compound  symmetry  case  functional  remark  result
diamond cubic Si  Fd-3m  As on Si's site next to interstitial C, charge 0, spin 1/2, about Cs symmetry  DD-PBE0 on HSE06 geometries  sensitive to the k-mesh  sum of As atomic spin populations 0.00 electrons; sum of C atomic spin populations 0.55 electrons; sum of Si atomic spin populations 0.45 electrons
beta-silicon nitride  P6<sub>3</sub>/m, No. 176  As on the N site, q = -1, S = 1/2, 3-fold coordinated N site with a mean Si–N distance of 1.74 Å, approximate C1 symmetry  HSE06  this charge is never the stable one  sum of As atomic spin populations 0.01 electrons; sum of N atomic spin populations 0.36 electrons; sum of Si atomic spin populations 0.63 electrons
zinc-blende gallium arsenide  -  H at an interstitial site adjacent to an As vacancy, charge state -1, total spin 1/2, approximate point group C1  PBEsol on HSE06 geometries  this charge is never the stable one  sum of As atomic spin populations 0.39 electrons; sum of Ga atomic spin populations 0.55 electrons; sum of H atomic spin populations 0.06 electrons
β-Ga2O3  C2/m  As on O's site, charge +2, spin 1/2, on the O site with 3 Ga at a mean 1.91 Å, about C1 symmetry  r2SCAN on HSE06 geometries  this charge is never the stable one  sum of As atomic spin populations 0.54 electrons; sum of Ga atomic spin populations 0.10 electrons; sum of O atomic spin populations 0.36 electrons
4H-silicon carbide  P6<sub>3</sub>mc, No. 186  N at an interstitial site adjacent to As on the Si site, 4H host, S = 1/2 center on the quasi-cubic silicon lattice site, net charge +1, near-C1 geometry  r2SCAN on HSE06 geometries  -  sum of As atomic spin populations 0.00 electrons; sum of C atomic spin populations 0.83 electrons; sum of N atomic spin populations 0.08 electrons; sum of Si atomic spin populations 0.09 electrons
α-quartz silica  P3<sub>2</sub>21, No. 154  As on the Si site adjacent to As on the Si site, charge state +1, total spin 1/2, approximate point group C1  HSE06  this charge is never the stable one  sum of As atomic spin populations 0.38 electrons; sum of O atomic spin populations 0.61 electrons; sum of Si atomic spin populations 0.01 electrons
wurtzite zinc oxide  P6<sub>3</sub>mc, No. 186  As on the O site, charge state +1, total spin 1, approximate point group C1  PBEsol on HSE06 geometries  -  sum of As atomic spin populations 0.93 electrons; sum of O atomic spin populations 0.67 electrons; sum of Zn atomic spin populations 0.40 electrons
monoclinic hafnia  -  As on the Hf site, charge state 0, total spin 1/2, approximate point group C1  PBEsol on HSE06 geometries  this charge is never the stable one  sum of As atomic spin populations 0.30 electrons; sum of Hf atomic spin populations 0.03 electrons; sum of O atomic spin populations 0.67 electrons
cubic diamond (carbon)  -  As at a substitutional site, spin-1/2 defect with charge 0 in a roughly C_3v configuration  r2SCAN on HSE06 geometries  the cell is far too small for this state  sum of As atomic spin populations 0.07 electrons; sum of C atomic spin populations 0.94 electrons
monoclinic ZrO2  P21/c  As on O's site, charge +2, spin 1/2, on the O site with 3 Zr at a mean 2.09 Å, about C1 symmetry  PBEsol on HSE06 geometries  this charge is never the stable one  sum of As atomic spin populations 0.46 electrons; sum of O atomic spin populations 0.35 electrons; sum of Zr atomic spin populations 0.19 electrons